PtAl (space group #198), freestanding (100) thin film (t = 0.73 nm), thickness: 6 atomic layers, both terminations: Al/Pt, cut 0.92 Å above the next Al/Pt layer, top-face adsorbate: O (ordered, 4.2 atoms/nm²), T: 300 K, current: in-plane <100> axis of lower conductance
functional: PBEsol + non-self-consistent spin-orbit coupling on rescaled r2SCAN geometries
remark: not checked against measurements
ballistic conductance per width (Fermi level shifted by -0.2 eV): 3.12 G₀/nm
ballistic conductance per width (Fermi level shifted by -0.1 eV): 2.76 G₀/nm
ballistic conductance per width (Fermi level shifted by +0.1 eV): 2.33 G₀/nm
ballistic conductance per width (Fermi level shifted by +0.2 eV): 2.14 G₀/nm

hydroxylated α-Al2O3(0001), with 15.3 bridging OH per nm², band of the bend of OH bonded to two Al (the 2nd highest in wavenumber of 4 such; 2 modes per cell) at the reacting site before the step Ru(chd)(CO)3 → Ru(chd)(CO)2* + CO (chd = 1,3-cyclohexadiene), 1.4 nm² cell
functional: rev-vdW-DF2
remark: not checked against measurements
infrared intensity (per cell, field normal to the surface): 8.0 km/mol